{"formula": "CoScH3", "sg": "Cmcm", "xc": "r2SCAN meta-GGA", "ΔEf [eV per atom]": -0.50}
{"formula": "AlLaBa2S5", "sg": "Cmc2_1", "xc": "r2SCAN + SOC", "SOC-induced valence-band spin splitting [meV]": 0.00, "spin splitting of the conduction band [meV]": 0.00}
{"formula": "ZnAu4Mg2Sr", "sg": "R-3m", "xc": "r2SCAN meta-GGA", "remark": "metallic, and in good metals electrons carry most of the heat", "K/G": 3.01, "longitudinal speed of sound [km s⁻¹]": 3.12, "transverse sound velocity [km s⁻¹]": 1.50, "mean sound speed [km s⁻¹]": 1.68, "T_Debye [K]": 183, "minimum phonon thermal conductivity [W/m-K]": 0.45}
{"formula": "Li2Mn5P4O16", "sg": "P-1", "xc": "r2SCAN+U", "volume per atom [Å³/atom]": 12.2}
{"formula": "CoSiF6 (cobalt silicofluoride)", "sg": "R-3", "xc": "r2SCAN+U", "energy distance to the next-lowest conduction band with the same spin orientation [eV]": 1.07, "hole effective mass [m_e]": 37, "valence band DOS mass [m_e]": 29, "effective density of states for holes at room temperature [per cm³]": 4e+21, "ΔE to next VB (same spin) [eV]": 0.00}
{"formula": "AgSn2SbTe4", "sg": "P2/m", "xc": "r2SCAN+rVV10", "shear modulus [GPa]": 21.7, "Young's modulus E [GPa]": 57.2, "Poisson's ratio": 0.32, "theoretical density [g cm⁻³]": 6.88, "bulk modulus (K) [GPa]": 52.0, "Ranganathan–Ostoja-Starzewski anisotropy index": 1.7}
{"formula": "Ag5Pt2La4", "sg": "P2/m", "xc": "r2SCAN meta-GGA", "energy width ΔE of the hyperbolic window [eV]": 0.00, "mean imaginary dielectric constant ε₂ due to interband transitions at wavelengths of 800 to 2500 nm": 37}
{"formula": "Mg3VAu12", "sg": "P4/mmm", "xc": "r2SCAN meta-GGA", "DOS at the Fermi level [per eV per atom]": 0.42}
{"formula": "Al2AgCr", "sg": "P4/mmm", "xc": "r2SCAN meta-GGA", "shortest Cr–Al bond length [Å]": 2.61, "shortest Ag–Al bond length [Å]": 2.83}
{"formula": "AuSb2H4F16", "sg": "P-1", "xc": "r2SCAN+rVV10", "⟨q_Bader⟩(Au) [e]": 1.30, "⟨q_Bader⟩(Sb) [e]": 3.40, "⟨q_Bader⟩(H) [e]": 0.77, "⟨q_Bader⟩(F) [e]": -0.70}
{"formula": "WFeSi", "sg": "F-43m", "xc": "r2SCAN + SOC", "SOC-induced valence-band spin splitting [meV]": 13, "linear spin-splitting coefficient for holes [eV Å]": 0.23, "spin splitting of the conduction band [meV]": 0.00, "spin-splitting strength α in the conduction band [eV Å]": 0.26}
{"formula": "ErHPo", "sg": "P-6m2", "xc": "r2SCAN meta-GGA", "volume per atom [Å³/atom]": 20.1}
{"formula": "CuRuLa2", "sg": "P2_1/m", "xc": "r2SCAN meta-GGA", "mean imaginary dielectric constant ε₂ due to interband transitions at wavelengths of 800 to 2500 nm": 35}
{"formula": "Bi2SrK7B15O30", "sg": "R32", "xc": "r2SCAN meta-GGA", "zz component of the Sr electric-field-gradient tensor in its principal axis system [×10²¹ V/m²]": -12.9, "Sr quadrupolar asymmetry parameter ηQ": 0.00, "modulus of the strontium nuclear quadrupole coupling e²Qq/h [MHz]": 95.5, "highest NQR transition frequency for Sr [MHz]": 15.9, "zz component of the Bi electric-field-gradient tensor in its principal axis system [×10²¹ V/m²]": -2.88, "Bi quadrupolar asymmetry parameter ηQ": 0.00}
{"formula": "Pd2Cu5Ag2", "sg": "C2/m", "xc": "r2SCAN meta-GGA", "average volume of palladium atoms by Bader partitioning [Å³]": 16.2, "average volume of copper atoms by Bader partitioning [Å³]": 11.7, "average volume of silver atoms by Bader partitioning [Å³]": 15.4}
{"formula": "Sc4CSe2", "sg": "Cmmm", "xc": "r2SCAN meta-GGA", "shortest Sc–C bond length [Å]": 2.25, "shortest Sc–Se bond length [Å]": 2.65}
{"formula": "SnHfPt2", "sg": "Cmcm", "xc": "r2SCAN meta-GGA", "shortest Pt–Sn bond length [Å]": 2.79, "shortest Pt–Hf bond length [Å]": 2.81}
{"formula": "Ni4CaAsP2", "sg": "P4/mmm", "xc": "r2SCAN meta-GGA", "energy width ΔE of the hyperbolic window [eV]": 0.00, "mean imaginary dielectric constant ε₂ due to interband transitions at wavelengths of 800 to 2500 nm": 24}
{"formula": "Ga2Cu2Ni3", "sg": "C2/m", "xc": "r2SCAN meta-GGA", "DOS at the Fermi level [per eV per atom]": 0.49}
{"formula": "ZrHf2", "sg": "I4/mmm", "xc": "r2SCAN meta-GGA", "energy width ΔE of the hyperbolic window [eV]": 0.00, "mean imaginary dielectric constant ε₂ due to interband transitions at wavelengths of 800 to 2500 nm": 27}
{"formula": "NiB2O4 (nickel(II) metaborate)", "sg": "I-42d", "xc": "HSE06 hybrid DFT", "maximum absolute local magnetic moment on Ni (atomic-sphere integration) [Bohr magnetons]": 1.71}
{"formula": "C18H18FNO", "sg": "P-1", "xc": "r2SCAN+rVV10", "electron effective mass along a direction 9° from [01−1] [m_e]": 2.6, "electron effective mass along a direction 10° from [011] [m_e]": 4.2, "effective electron mass at 5° to the a* axis [m_e]": 18}
{"formula": "MgCuSi2O6", "sg": "C2/c", "xc": "r2SCAN meta-GGA", "volume per atom [Å³/atom]": 10.3}
{"formula": "FePbCa2Cl8", "sg": "P2/m", "xc": "r2SCAN+U+rVV10", "E above hull [meV/atom]": 46, "theoretical density [g cm⁻³]": 3.27, "formation enthalpy with spin-orbit coupling [eV per atom]": -1.945}
{"formula": "BiK2RbCl6", "sg": "R3", "xc": "r2SCAN+rVV10", "average electron effective mass [m_e]": 3.40}
{"formula": "ordered In0.25Ga0.25Al0.5Br2", "sg": "P-3m1", "xc": "HSE06 hybrid DFT", "calculated lowest direct bandgap [eV]": 3.90, "calculated energy gap including spin-orbit interaction [eV]": 3.59}
{"formula": "Pt2LaO4", "sg": "I4_1/a", "xc": "r2SCAN meta-GGA", "La 5d PDOS per atom integrated over occupied states": 1.1, "barycentre of the filled part of the La 5d band referenced to the Fermi energy [eV]": -4.36, "La 4f PDOS per atom integrated over occupied states": 0.2, "barycentre of the filled part of the La 4f band referenced to the Fermi energy [eV]": -2.92, "Pt 5d PDOS per atom integrated over occupied states": 8.1, "barycentre of the filled part of the Pt 5d band referenced to the Fermi energy [eV]": -3.05}
{"formula": "Bi3RbS5", "sg": "Pnma", "xc": "r2SCAN+rVV10 shifted to the HSE06 gap", "calculated absorption onset energy minus bandgap [eV]": 0.21, "direct optical absorption onset E_onset at 10 μm⁻¹ [eV]": 2.60, "absorption coefficient at 589 nm from direct transitions [per μm]": 0.20, "theoretical maximum power conversion efficiency of a 0.5 μm thick solar cell from direct absorption [%]": 16.6}
{"formula": "U3Rb3Ge2O13", "sg": "P-62c", "xc": "r2SCAN+U", "magnitude of the U spin magnetic moment with spin-orbit coupling [Bohr magnetons]": 0.84}
{"formula": "Ca6O5F", "sg": "C2/m", "xc": "r2SCAN meta-GGA", "Drude plasma energy ħΩ_p [eV]": 3.17, "root mean square (RMS) electron velocity on the Fermi surface [×10⁵ m/s]": 5.43, "interconnect figure of merit ρλ [×10⁻¹⁶ Ω m²]": 27.2, "minimum plasma frequency [eV]": 3.01, "maximum plasma frequency [eV]": 3.35, "resistivity–mean free path product along the best axis [×10⁻¹⁶ Ω m²]": 24.5}
{"formula": "Bi2ErK3S6", "sg": "C2/m", "xc": "r2SCAN+rVV10", "remark": "4f levels left out", "calculated band gap [eV]": 2.45}
{"formula": "Zr4CaN5", "sg": "Immm", "xc": "r2SCAN meta-GGA", "DOS at the Fermi level [per eV per atom]": 0.26}